r²SCAN+U run on CaV3O(PO4)3 (space group No. 4) finished: mean Bader charge (Ca) = 1.69 e, mean Bader charge (V) = 2.03 e, mean Bader charge (P) = 3.89 e, mean Bader charge (O) = -1.49 e
r²SCAN run on Pt3Bi2Te2 (space group C2/m) finished: width of hyperbolic range = 0.00 eV, mean interband ε2 from 800 to 2500 nm = 44
r²SCAN run on Ca3AgAu2 (space group No. 65) (remark: metallic, and in good metals electrons carry most of the heat) finished: bulk over shear modulus = 2.57, longitudinal sound speed = 3.25 km/s, transverse sound speed = 1.64 km/s, mean sound speed = 1.84 km/s, Debye temperature = 190 K, minimum lattice thermal conductivity = 0.44 W/(m K)
r²SCAN run on Mg5Rh4In (space group No. 123) (remark: metallic, and in good metals electrons carry most of the heat) finished: bulk over shear modulus = 1.79, longitudinal sound speed = 4.94 km/s, transverse sound speed = 2.80 km/s, mean sound speed = 3.11 km/s, Debye temperature = 367 K, minimum lattice thermal conductivity = 0.92 W/(m K)
r²SCAN run on CaIn3 (space group No. 194) finished: mean Bader basin volume (Ca) = 14.9 Å³, mean Bader basin volume (In) = 29.6 Å³
r²SCAN+rVV10 shifted to the HSE06 gap run on KLi2LaBr6 (space group No. 146) finished: onset of direct absorption at 1 per μm = 5.59 eV, calculated onset above band gap = 0.06 eV, onset of direct absorption at 10 per μm = 5.66 eV, direct absorption at 589 nm = 0.00 per μm, efficiency of an ideal solar cell 0.5 μm thick by direct absorption = 0.0 %
HSE06 run on AgRhIrO6 (space group No. 163) finished: sizes of the largest moments within atomic spheres (Ir) = 0.76 μB, sizes of the largest moments within atomic spheres (Rh) = 0.59 μB, sizes of the largest moments within atomic spheres (O) = 0.35 μB
r²SCAN run on Hf2TiN2 (space group No. 62) finished: interband ε2 (3 eV) = 11, interband ε2 (5 eV) = 5.9
r²SCAN run on Y6S5 (space group C2/m) finished: unscreened plasma energy of free electrons = 2.81 eV, least unscreened plasma energy over polarisations = 2.62 eV, lowest plasmon = 12.97 eV, plasmonic quality −ε1/ε2 at 633 nm = 1.1, sunlight absorbed by an opaque piece = 35 %, daylight through a 10 nm film = 49 %
r²SCAN+U run on CuRuF6 (space group No. 2) finished: site moments (Cu) = 0.78 μB, site moments (Ru) = 1.17 μB
r²SCAN+rVV10 run on Tl2BeCl4 (space group No. 11) finished: volume = 26 Å³/atom
r²SCAN run on HfNH (space group F-43m) finished: mean Bader basin volume (Hf) = 10.7 Å³, mean Bader basin volume (N) = 13.6 Å³, mean Bader basin volume (H) = 6.1 Å³